Calculated properties

SCAN run on intermetallic NbCu2 (#71) finished: cell volume per atom = 13.7 A^3/atom
HSE06 run on lithium tin nitride LiSnN (#186), same cell size and shape as LiGeN finished: average nearest-neighbor distance = 2.052 Å, average Sn-site bond length (3 nearest neighbors) = 2.098 Å
r²SCAN run on intermetallic MgTi2Pt3 (#123) finished: volumetric mass density = 12.70 g/cm³, average nearest-neighbor distance = 2.744 Å, a-axis length = 2.857 Å, unit-cell edge length c = 11.30 Å, average Pt-site bond length (12 nearest neighbors) = 2.794 Å
HSE06 run on magnesium lanthanum tin oxide MgLa2SnO6 (#148) finished: ΔEf = -2.87 eV atom⁻¹
PBEsol run on intermetallic ZrRhPtAu (#47) finished: ΔEf = -0.81 eV atom⁻¹
LDA run on ordered Cs0.5K0.5AgTe (#164), same cell size and shape as CsKNa2Te2 finished: theoretical electronic band gap = 0.42 eV
LDA run on intermetallic PdAuZn (#107) finished: density of states N(E) averaged over approximately EF ± 0.2 eV = 0.281 states/eV per atom, mean Fermi speed = 9.198 10⁵ m/s
r²SCAN run on ordered ZnGa1.5Al0.5O4 (#166), biaxial ε∥ = -3%, (0001) plane finished: strain perpendicular to the (0001) plane = 2.000 %